First-principles data

polar Pca2₁ phase of HfO2 with 3.12 cat.% Sr and compensating vacancies on 1.56% of O sites, (001) layer strained biaxially by 0%, random alloy modelled by a single Hf31SrO63 SQS, no domain walls, long axis as 1 and polarization direction as 3, fluorite taken as the nonpolar reference / LDA (remark: not checked against measurements) / piezoelectric tensor element e33: -1.46 C/m2 / piezoelectric tensor element e31: -1.16 C/m2 / piezoelectric tensor element e32: -1.45 C/m2 / piezoelectric tensor element e15: -0.15 C/m2 / piezoelectric tensor element e24: 0.63 C/m2
post-reaction complex of the ligand exchange AlF3 + AlH3 → AlHF2 + AlH2F in the gas phase, spin singlet / ωB97X-D3(BJ) / Al-F bond distance (bond that forms during the reaction): 1.84 Å / bond order (Mayer) of the Al–F bond formed on going from reactants to products: 0.56
Si(100)-(2×1) passivated with one Cl per dimer atom (two per dimer), etch step (*Si)SiCl3 + Cl(g) → *Si• + SiCl4(g) (Cl• breaking the last Si-Si back bond; once the site has reacted with 2 Cl2), surface unit cell of 1.18 nm² / HSE06-D3(BJ)//r2SCAN+rVV10 with a CCSD(T) cluster correction (remark: not checked against measurements; includes the strain of a crowded layer; without the halogen atom's spin-orbit coupling) / adsorption energy before reaction (negative if bound): -0.14 eV
amorphous SiO2 film surface with an areal OH density of 4.1/nm², bis(2,4-dimethylpentadienyl)ruthenium adsorbed on a full inhibitor layer of acetic acid (bound by AcOH + OH* → C2H3O2* + H2O; 3.4 per nm²), 1.45 nm² surface unit cell / ωB97M-V//r2SCAN+rVV10 (remark: not checked against measurements; one patch of a glass that a learned potential made; the slab has a lower form) / molecular ΔE_ads (negative for binding): -0.87 eV
hydroxylated (-111) surface of monoclinic HfO2 with 2.3 terminal and 2.3 bridging OH groups per nm², surface O atom (bonded to 3 Hf, and to Hf of the adsorbate; 1.1 Å below the adsorbate-free surface's top heavy atom) beside intact adsorbed Hf(NMe2)4, θ = 0.76 nm⁻² / r2SCAN ΔSCF on r2SCAN+rVV10 geometries (remark: its lab check passed, but had no case like this; at best metastable, as a reacted form is lower) / O 1s binding energy (referenced to the vacuum level of the adsorbate-free surface, calibrated to one measured line): 535.17 eV / O 1s core-level shift with respect to the substrate line: -0.03 eV / O 1s initial-state shift vs. the substrate line: 0.01 eV / O 1s XPS shift due to final-state effects, measured from the substrate's own peak: -0.04 eV
Cl on O's site in amorphous InGaZnO4, at an O site originally bonded to Zn at 1.96 Å, In at 2.03 Å, In at 2.08 Å, Fermi level at the conduction band minimum, against ½Cl2 and ½O2 / HSE06 (relaxed in HSE06) (remark: a learned potential made the glass; not checked against measurements; one site in one model) / formation energy at charge +1: 1.44 eV
amorphous InGaZnO_x (In/Ga/Zn molar ratio 1/1/2), O atom (bonded to 1 In, 1 Ga and 2 Zn; to 1 In, 1 Ga and 1 Zn without the defect; 3.96 Å from the defect) at interstitial H (charge -1; as H on metal; nearest metals Ga at 1.6 Å, Zn at 2.1 Å, Ga at 2.6 Å, Zn at 2.7 Å and Ga at 3.1 Å) / r²SCAN (remark: such values missed their lab check; a learned potential made the glass; usually not the lowest form at this charge) / ¹⁷O QCC (C_Q): -3.01 MHz / η (EFG): 0.77
reaction Ru(tmm)(CO)3(g) + 3 O2(g) → Ru(s) + 2 CO2(g) + 5 CO(g) + 3 H2(g), tmm: trimethylenemethane / ωB97M(2) with measured sublimation enthalpies (remark: the same calculation in ωB97M-V missed its lab check) / enthalpy of reaction at 298 K: -9.19 eV
gaseous SnCl4(PH3), name: tetrachloro(phosphine)tin / ωB97M-V without VV10//ωB97X-D3(BJ) (remark: not checked against measurements) / static isotropic electronic polarizability α_iso: 18.4 Å^3
surface reaction MoO2(CH3)Cl* + H* ⟶ MoO2Cl* + CH4* on the Mo(321) slab / r2SCAN+rVV10//rev-vdW-DF2 (remark: this method puts whole depositions too far uphill) / ΔE of reaction with adsorbates at infinite separation: 0.43 eV
reaction AlH2(OSiH3)(g) + e⁻ → AlH2⁻(g) + SiH3O(g) / CCSD(T)//ωB97X-D3(BJ) (remark: not checked against measurements) / 0 K thermochemical threshold energy: 4.81 eV
SiH3CH3* → CH3* + SiH3* step on the Si-terminated IrSi(011) surface, indexed with b < a < c / rev-vdW-DF2 (remark: not checked against measurements) / ΔE of reaction with adsorbates at infinite separation: -1.53 eV
hexagonal BN, H–H defect pair (H_i–H_i), at the measured lattice, charge +1, spin 1/2, about Cs symmetry, nucleus: B with 3 N at 1.43 to 1.46 Å, 2.95 Å from the atom with the most spin, mean of 2 alike / r2SCAN on HSE06 geometries (remark: this charge is never the stable one; in a test radical the isotropic part was over 25% off the all-electron value) / isotropic ¹¹B hyperfine coupling constant: -4.52 MHz / b(¹¹B) (A∥ = a + 2b): -0.87 MHz
Ir (Fm-3m), free-standing (110) slab, 0.68 nm thick,, slab of 5 atomic layers, ordered Cl adlayer (9.5 atoms/nm²) on the top surface, 300 K, transport along [1-10] / RPBE on rescaled r2SCAN geometries (remark: not checked against measurements; functionals differ widely on its moments; the adsorbed atoms are so close that they probably repel and overlap) / ballistic-limit G/W (chemical potential shift Δμ = -0.2 eV): 11.9 G₀/nm / ballistic-limit G/W (chemical potential shift Δμ = -0.1 eV): 12.6 G₀/nm / ballistic-limit G/W (chemical potential shift Δμ = +0.1 eV): 14.1 G₀/nm / ballistic-limit G/W (chemical potential shift Δμ = +0.2 eV): 12.4 G₀/nm
amorphous InGaZnO_x (In/Ga/Zn molar ratio 4/2/3), Zn atom (bonded to 4 O at 1.93 to 2.06 Å), quenched, defect-free, sample ID 4 / LAK on r2SCAN geometries (remark: such values missed their lab check; a learned potential made the glass) / ⁶⁷Zn NQCC (C_Q): 24.1 MHz
one Zr atom on suspended single-layer 1H-WS2 with two vertically aligned S vacancies, one per face / RPBE on r2SCAN+rVV10 geometries (remark: not checked against measurements) / trans-sheet penetration energy barrier measured from the as-landed position: 5.28 eV